Computed values

## antifluorite Rh2P
r2SCAN results
rms displacement along one axis at 0 K (Rh): 0.032 Å
rms displacement along one axis at 0 K (P): 0.043 Å

## Sr2CaO3 (space group P-3m1)
r2SCAN results
rms displacement along one axis at 0 K (Sr): 0.038 Å
rms displacement along one axis at 0 K (Ca): 0.047 Å
rms displacement along one axis at 0 K (O): 0.060 Å

## Al2Se3 (space group No. 9)
r2SCAN results
rms displacement along one axis at 0 K (Al): 0.053 Å
rms displacement along one axis at 0 K (Se): 0.045 Å

## Au2SrS2 (space group No. 141)
r2SCAN+rVV10 results
rms displacement along one axis at 0 K (Sr): 0.048 Å
rms displacement along one axis at 0 K (Au): 0.042 Å
rms displacement along one axis at 0 K (S): 0.054 Å

## In4GeS4 (space group Pa-3)
r2SCAN results
rms displacement along one axis at 0 K (In): 0.042 Å
rms displacement along one axis at 0 K (Ge): 0.043 Å
rms displacement along one axis at 0 K (S): 0.053 Å

## Cd2BaGe2 (space group No. 139)
r2SCAN results
rms displacement along one axis at 0 K (Ba): 0.041 Å
rms displacement along one axis at 0 K (Cd): 0.045 Å
rms displacement along one axis at 0 K (Ge): 0.046 Å

## Ba3P4 (space group No. 43)
r2SCAN+rVV10 results
rms displacement along one axis at 0 K (Ba): 0.041 Å
rms displacement along one axis at 0 K (P): 0.055 Å

## La3BO3S3 (space group No. 2)
r2SCAN results
rms displacement along one axis at 0 K (La): 0.035 Å
rms displacement along one axis at 0 K (B): 0.054 Å
rms displacement along one axis at 0 K (O): 0.061 Å
rms displacement along one axis at 0 K (S): 0.052 Å